Q: What does RPBE on rescaled rev-vdW-DF2 geometries give for H in place of one Al atom 4.0 Å below the Al-terminated Al3Ta(110) surface (H sits at the side of the vacancy, whose formation is included) (remark: the same calculation in rev-vdW-DF2 missed its lab check on pure metals)?
A: The substitution energy (H taken from gaseous ½ H2, Al returned to solid Al) is 1.85 eV.

Task: estimate the r2SCAN + transition-state theory result for O-vacancy defect in low-density a-InGaZnO4 (4.75 g cm⁻³) (168-atom sample no. 6) (remark: a learned potential made the glass; not checked against measurements).
Answer: log D (base 10, D in cm²/s) for the +2 charge state at 100 °C -23.7, log D (base 10, D in cm²/s) for the +2 charge state at 200 °C -19.0, log D (base 10, D in cm²/s) for the +2 charge state at 300 °C -15.8 and log D (base 10, D in cm²/s) for the +2 charge state at 400 °C -13.5

Task: estimate the rev-vdW-DF2 result for the surface reaction HCOOH* + Cl* ⟶ HCOO* + HCl* on the Co(0001) slab (remark: this method missed its lab check; the top lies below the separated reactants or products).
Answer: activation barrier from reactants adsorbed at infinite separation 0.97 eV

Q: What does transition-state theory on r2SCAN+rVV10 give for the reaction [C4H10O3P]* + Mo(cht)(CO)3 → [C4H10O3P]Mo(cht)(CO)2* + CO (Mo(cht)(CO)3 = tricarbonyl(cycloheptatriene)molybdenum) at a full inhibitor layer of butylphosphonic acid (bound by BuPO3H2 + OH* → PC4H10O3* + H2O; 3.4 per nm²) on non-crystalline SiO2 with 4.1 surface OH groups per square nanometer (1.45 nm² cell, gas at 10 Pa) (remark: not checked against measurements; one patch of a glass that a learned potential made; the separated products may be too high; the slab has a lower form; with estimated vibrations)?
A: The Ea,des of the gaseous product at 250 °C (Arrhenius) is 0.74 eV, the log10 of the attempt frequency for desorption of the volatile product in s⁻¹ at 250 °C is 15.1 and the log10 of the first-order rate constant for desorption of the gaseous product in s⁻¹ at 250 °C is 7.9.

Task: estimate the r2SCAN with HSE06 band edges result for a Ti(Ga) center in wurtzite GaN (remark: a further charge may be stable; this method missed its lab check).
Answer: highest thermodynamically stable charge state 1 e and lowest stable charge state 0.00 e

Q: What does ωB97M-V//ωB97X-D3(BJ) give for the gas-phase ion-pair formation e⁻ + Ir(acac)(C4H6) → Ir(C4H6)⁺ + acac⁻ + e⁻ (acac: acetylacetonato, ligand: butadiene) (remark: not checked against measurements)?
A: The thermochemical threshold at 0 K is 8.67 eV.

Task: estimate the r²SCAN result for a B(i) center in monoclinic O3W [No. 14].
Answer: boron Bader net charge at a total defect charge of +3 2.43 e

Task: estimate the rev-vdW-DF2 result for the band of the Si-N stretch of NH2 bonded to Si (mixed with the motion of the slab's own bonds; one mode per cell) at the reacting site before the step N-H* + SiH2I2 → N-SiH2I* + HI on (0001) surface of β-Si3N4 bearing 6.0 NH2 and 6.0 NH per square nanometer (1.5 nm² cell).
Answer: average length of the bonds undergoing the stretching vibration 1.741 Å